Calculated properties

At the Boltzmann equation in PET-MAD, on a structure that the potential relaxed and DFT didn't level, Ga2MgGeN4 [I-42m, tetragonal] (temperature: 300) shows an average lattice thermal conductivity at room temperature from the Boltzmann transport equation with a machine-learned potential of 86.82 W/m-K, a largest eigenvalue of the κ_l tensor at room temperature (MLIP + BTE) of 87.41 W/m-K, a κ_L along the lowest-κ direction at room temperature (MLIP, BTE) of 85.64 W/m-K, a highest-to-lowest directional ratio of lattice thermal conductivity κ_l at room temperature obtained by solving the BTE with a machine learning potential (MLP) of 1.02, a Tr(κ_L)/3 of the isotope-pure crystal at room temperature from the phonon Boltzmann equation with an ML interatomic potential of 94.63 W/m-K and an average fractional linewidth Γ/ω at room temperature from the phonon BTE with an ML potential of 0.39 %.